DFT results

O2Si(01-12) (P3_121, trigonal), α-quartz structure, 16.0 Å slab, relaxed in the 1×1 cell, cut between atomic planes 0.23 Å apart, with O outermost on one side and Si on the other / r²SCAN (remark: a lower magnetic state may have been missed; may depend on the slab's thickness; the slab may have begun to change phase, so it may depend on the thickness; the clean faces are a reconstruction, which may need heat to form; the indices depend on the axes' setting, which may be turned 180° about c from the usual one; may be a surface state) / depth of the highest filled level below the vacuum level (on the side cut with O outermost): 8.21 eV / depth of the highest filled level below the vacuum level (on the side cut with Si outermost): 8.12 eV